crystal, system, theory, remark, result
fluorite-type strontium chloride, "neutral vacant chlorine site, neutral, unpaired electrons: 1", RPA+ on HSE06's orbitals, this method missed its lab check, "defect formation energy (reference: ½ Cl₂, isolated molecule) 5.00 eV"
rock-salt lithium iodide, pair of cation and anion vacancies (Schottky defect), DFT-HSE06, -, "formation energy for well-separated, fully charged defects 0.83 eV"
rock-salt magnesium oxide, pair of cation and anion vacancies (Schottky defect), RPA+ on r²SCAN's orbitals, not checked against measurements, "formation energy for well-separated, fully charged defects 7.01 eV"